| Compound | Space group | Case | Theory | Remark | Result |
|---|---|---|---|---|---|
| GeSb2Se2Te2 | - | neutral v_{Ge} in a sheet, 28-atom supercell | rVV10 | doubtful | E_vac − E_VBM 5.9 eV |
| ordered Sb2S1.5Te1.5 | - | neutral v_{Te} (site 2 of 3) in a sheet, 20-atom supercell, referenced to the pure elements | r²SCAN | doubtful: it includes the strain energy of another functional's geometry | E_form 1.4 eV |
| orthorhombic Ni-In compound NiIn4(110) | Ccce | 8.2 Å slab | PBE | - | vacuum work function 3.8 eV |
| w-AlN(11-20) | - | 11.0 Å slab | PBEsol | doubtful: it includes the strain energy of another functional's geometry | E_surf 2.4 J m-2 |
| HfSnSe4 | P2/m | - | LDA | doubtful: it includes the strain energy of another functional's geometry | formation energy -0.8 eV per atom |
| ordered InSe0.5S0.5 | - | Br_{Se} in a sheet, 1-in-9 replacement | PBEsol | doubtful | vacuum work function 4.3 eV |
| tetragonal AlB2P3 | I-4m2 | - | r²SCAN | - | V/N 14 A^3/atom |
| trigonal AsGaInSb(11-20) | P3m1 | 8.7 Å slab | PBE | - | mean nearest-neighbor separation 2.596 Å; vertical distance between the film's topmost and bottommost nuclei 7.666 Å; shortest interatomic distance 2.485 Å |
| hexagonal CW | - | (0001) biaxial strain, ε∥ = -3% | PBE | - | electronic DOS in a window of about ±0.4 eV centered on the Fermi energy 0.136 states/eV per atom |
| SnGe4Si | P3m1 | neutral Ge-on-Si antisite, 24-atom cell | PBEsol | - | mean outward NN displacement Δr around the defect 0.036 Å; max. displacement of host atoms 0.041 Å |
| monoclinic Ge2Li8O7S | Pm | - | vdW-DF | - | theoretical band gap Eg 2.6 eV |
| Mg4GaBi | R-3m | Pb substituting for Bi, 25% Pb | PBE | doubtful: the cell isn't fully relaxed | electronic DOS in a window of about ±0.4 eV centered on the Fermi energy 0.182 states/eV per atom |
| WMo2S3Se3 | Cm | - | MACE-MPA-0+D3(BJ) (machine-learned potential) | - | B0 71 GPa |
| orthorhombic cadmium aluminum chromium sulfide CdAlCrS4 | Imma | - | r²SCAN+rVV10 | - | B0 92 GPa |
| yttrium scandium indium nitride Y3Sc2InN6 | - | (010)-cut slab, t_film ≈ 7 Å, surface ∥ parent {110}_tet, Ga replacing the outermost Y | PBE | - | vacuum work function 4.8 eV |
| hexagonal Mo-Al compound MoAl5 | P6322 | neutral v_{Al} (site 2 of 3), 48-atom supercell, Al-rich conditions | PBEsol | doubtful | E_form 2.0 eV |